First-principles data

cubic ordered Mg$_{0.25}$Cd$_{0.75}$Se (P$\bar{4}$3m) by perturbation theory (r²SCAN) -> electronic dielectric constant supplied to AMSET 5.7
tellurobismuthite (Bi$_{2}$Te$_{3}$), temperature: 300, bands: hse06, carriers: holes, doping: 19 by perturbation theory (r²SCAN) -> electronic dielectric constant supplied to AMSET 24.0
monoclinic Pt$_{3}$SnO$_{8}$ (P2$_{1}$/c), temperature: 900, bands: hse06, carriers: electrons, doping: 19 by perturbation theory (r²SCAN) -> electronic dielectric constant supplied to AMSET 9.3
rhombohedral HgGa$_{4}$P$_{4}$Se (R3m) by perturbation theory (r²SCAN) -> electronic dielectric constant supplied to AMSET 9.8
orthorhombic CsNbMoTe$_{4}$ (Pbcm), temperature: 600, bands: hse06, carriers: holes, doping: 19 by perturbation theory (r²SCAN) -> electronic dielectric constant supplied to AMSET 10.9
tetragonal Ag$_{2}$HgSiTe$_{4}$ (I$\bar{4}$), temperature: 300, bands: hse06, carriers: electrons, doping: 19 by perturbation theory (r²SCAN) -> electronic dielectric constant supplied to AMSET 10.8
orthorhombic MgTe$_{2}$ (Pnnm), temperature: 900, bands: hse06, carriers: electrons, doping: 19 by perturbation theory (r²SCAN) -> electronic dielectric constant supplied to AMSET 8.5
Tl3InSe4 (I-42m), temperature: 600, bands: hse06, carriers: electrons, doping: 19 by perturbation theory (r²SCAN) -> electronic dielectric constant supplied to AMSET 9.5